Calculated properties

| compound | symmetry | theory | total magnetic moment per atom [μB per atom] |
|---|---|---|---|
| VO2F | Pc | GGA-PBEsol | 0.0 |
| Na4Al3Ge3O12I sodalite | - | r²SCAN | 0.0 |
| LuPdPb | P-62m | GGA-PBE | 0.0 |
| alpha-Ga2O3 | - | r²SCAN+rVV10 | 0.0 |
| Sr2Ge | Fm-3m | r²SCAN+rVV10 | 0.0 |
| BaCaTi2N4 | P4mm | r²SCAN | 0.0 |
| NaLaCu2P2 | P-3m1 | r²SCAN | 0.0 |
| LiMgPt2 | Fm-3m | r²SCAN | 0.0 |